Within a search for surface states (r²SCAN+rVV10), cubic antiperovskite Mg3SbN (remark: may differ on a face or cut of like energy) is found to have a semilocal-DFT surface bandgap of 1.18 eV. CdZnBe2Te4 [P21] was studied in a search for surface states (r²SCAN+rVV10) (remark: may differ on a face or cut of like energy), where its semilocal-DFT surface bandgap equals 2.27 eV. Within a search for surface states (r²SCAN+rVV10), defect chalcopyrite CdAl2Te4 [I-4] (remark: may differ on a face or cut of like energy) is found to have a semilocal-DFT surface bandgap of 1.55 eV. Be3TeSe2 [#36] was studied in a search for surface states (r²SCAN+rVV10) (remark: may differ on a face or cut of like energy), where its semilocal-DFT surface bandgap equals 2.93 eV. ZnInGaP4H4 [#82] was studied in a search for surface states (r²SCAN), where its semilocal-DFT surface bandgap equals 2.20 eV. CaNdGa3O7 [#4] was studied in a search for surface states (r²SCAN) (remark: may differ on a face or cut of like energy; 4f levels left out), where its semilocal-DFT surface bandgap equals 2.30 eV. Within a search for surface states (r²SCAN), ZnInAl4As5Te [#31] is found to have a semilocal-DFT surface bandgap of 1.63 eV.